Computed values

Calculations on the CuAgBr2 (11-20) surface [R3m] (4.1 Å film) with GGA-PBEsol yield a surface energy of 0.1 J/m2.

With GGA-PBE, we obtain for the ZrTi2N3 (001) surface [Immm] (9.3 Å film) a surface energy of 2.7 J/m2.

Calculations on the tetragonal strontium hafnium oxide (100) surface (8.7 Å film) with GGA-PBEsol (remark: doubtful: it includes the strain energy of another functional's geometry) yield a surface energy of 1.4 J/m2.

Calculations on the (001) surface of β-Ag2Te [P21/c] (15.5 Å film) with GGA-PBE yield a surface energy of 0.3 J/m2.

With GGA-PBEsol, we obtain for the (001) surface of LaNiBN [P4/nmm] (7.5 Å film) a surface energy of 1.0 J/m2.

With GGA-PBE, we obtain for the (0001) surface of hcp Hf [P63/mmc] (12.6 Å film) a surface energy of 1.7 J/m2.

With WC, we obtain for the VPtNi (001) surface [C2/c] (10.7 Å film) (remark: doubtful: it includes the strain energy of another functional's geometry) a surface energy of 2.3 J/m2.

Calculations on the ordered In0.4Al0.6P0.8As0.2 (100) surface [Imm2] (4.0 Å film) with GGA-PBE (remark: doubtful: it includes the strain energy of another functional's geometry) yield a surface energy of 0.6 J/m2.